Computed values

rev-vdW-DF2 run on N2H4* → 2 NH2* on Cp-precovered Rh(111) (1.3 Cp/nm²), 1.57 nm² cell (remark: this method missed its lab check on clean surfaces' barriers; any barrier to entering the layer is left out) finished: transition-state energy relative to the gas-phase reactant = -0.96 eV